Calculated properties

Q: What does r²SCAN give for Ag2InGaO4 (P-3m1)?
A: The Frohlich constant for electrons is 0.760, the conduction-band polaron binding energy is 46 meV, the polaronic electron mass is 0.37 m_0 and the mean polar LO phonon energy is 60 meV.